Relaxed structures from a DFT study of Sc(cyclo[C(CH2)CHCHCHCH])(MeCp) adsorbed on Sc/Si-terminated ScSi(010) (axes c < a < b)

They can include metastable forms and reference structures, such as a clean host or a free molecule. Learned potentials proposed many of the starting structures, and made any amorphous part.

A slab (C12H13Sc45Si44), relaxed in rev-vdW-DF2 with the first 44 atoms held:
114
Lattice="13.552 0 0 -4.034 11.804 0 0 0 27.5" pbc="T T F"
Sc 0.741 0.536 6
Sc 8.998 1.61 6
Sc 3.703 2.683 6
Sc 11.96 3.756 6
Sc 6.666 4.829 6
Sc 1.371 5.902 6
Sc 9.628 6.975 6
Sc 4.334 8.048 6
Sc -0.961 9.121 6
Sc 7.296 10.194 6
Sc 2.001 11.267 6
Si 3.388 0 6.562
Si 11.645 1.073 6.562
Si 6.35 2.146 6.562
Si 1.056 3.219 6.562
Si 9.313 4.292 6.562
Si 4.018 5.365 6.562
Si -1.276 6.439 6.562
Si 6.981 7.512 6.562
Si 1.686 8.585 6.562
Si 9.943 9.658 6.562
Si 4.649 10.731 6.562
Si 10.164 0 8.182
Si 4.869 1.073 8.182
Si -0.425 2.146 8.182
Si 7.832 3.219 8.182
Si 2.537 4.292 8.182
Si 10.794 5.365 8.182
Si 5.5 6.439 8.182
Si 0.205 7.512 8.182
Si 8.462 8.585 8.182
Si 3.167 9.658 8.182
Si -2.127 10.731 8.182
Sc 7.517 0.536 8.744
Sc 2.222 1.61 8.744
Sc 10.479 2.683 8.744
Sc 5.184 3.756 8.744
Sc -0.11 4.829 8.744
Sc 8.147 5.902 8.744
Sc 2.852 6.975 8.744
Sc -2.442 8.048 8.744
Sc 5.815 9.121 8.744
Sc 0.52 10.194 8.744
Sc 8.777 11.267 8.744
Sc 4.865 1.075 10.927
Sc -0.415 2.147 10.948
Sc 7.832 3.216 10.925
Sc 2.543 4.294 10.944
Sc 10.802 5.362 10.928
Sc 5.496 6.437 10.942
Sc 0.206 7.503 10.939
Sc 8.448 8.588 10.939
Sc -2.134 10.741 10.937
Sc 3.166 9.656 10.956
Sc 6.119 11.793 10.96
Si 7.516 0.527 11.507
Si 2.216 1.61 11.503
Si 10.487 2.67 11.487
Si 5.19 3.755 11.498
Si -0.105 4.825 11.498
Si 8.145 5.898 11.486
Si 2.865 6.986 11.508
Si -2.437 8.05 11.481
Si 5.793 9.114 11.525
Si 0.512 10.19 11.471
Si 8.767 11.278 11.5
Si 9.004 1.626 13.085
Si 9.648 6.951 13.093
Si 7.271 10.193 13.101
Si 1.966 11.268 13.093
Si 0.73 0.538 13.188
Si 3.71 2.684 13.17
Si 11.962 3.741 13.162
Si 6.673 4.829 13.171
Si 1.376 5.904 13.173
Si 4.34 8.052 13.187
Si -0.955 9.118 13.161
Sc 9.315 4.293 13.548
Sc 3.382 0 13.556
Sc 6.359 2.14 13.563
Sc 1.062 3.22 13.579
Sc 4.027 5.371 13.575
Sc -1.277 6.433 13.56
Sc 7.02 7.51 13.639
Sc 1.69 8.593 13.582
Sc 9.936 9.646 13.581
Sc 11.62 1.053 13.75
Sc 4.568 10.792 13.999
H 10.41 8.639 15.478
H 8.298 7.04 15.687
Sc 7.504 10.258 15.687
H 10.68 1.689 15.903
H 8.08 1.612 15.969
C 9.484 8.931 16.02
C 8.225 0.536 16.061
C 10.838 0.613 16.118
C 3.176 11.357 16.146
H 2.106 11.541 16.103
C 8.379 8.008 16.207
C 5.471 11.735 16.22
C 3.789 10.101 16.3
C 5.202 10.314 16.353
H 3.299 9.144 16.471
H 5.839 9.545 16.807
H 11.406 0.589 17.071
C 9.45 9.845 17.123
H 5.896 7.176 17.256
H -3.407 10.667 17.285
C 7.701 8.36 17.404
C 8.347 9.508 17.942
C 6.568 7.597 18.022
H 6.954 6.753 18.616
H 5.968 8.225 18.697
H 8.031 10.039 18.84
